Within DFT-PBEsol, a (100) slab of orthorhombic TaLa2N3O (space group Immm) (4.0 Å film) is found to have an ionization energy of 3.03 eV.